According to r2SCAN, an O atom (bonded to 3 In and 1 Zn at 2.03 to 2.31 Å) in non-crystalline InGaZnO4 formed by cooling at 3 kelvin per picosecond (defect-free, quenched sample 7) (remark: such values missed their lab check; a learned potential made the glass) has a ¹⁷O quadrupole coupling constant (C_Q) of -2.79 MHz and a quadrupole asymmetry parameter η of 0.15.